DFT results

DFT-PBE predicts that In3GaP4 (P-4m2) (+0.8% biaxial strain in the (001) plane) has a wavenumber of the lowest-lying optical phonon at the Brillouin zone centre (negative if imaginary) of 59.90 cm^-1.